Calculated properties

zinc-blende InAs in F-43m, Gd on In's site, neutral by DFT (r2SCAN) -> Gd off-centering distance d_off 0.00 Å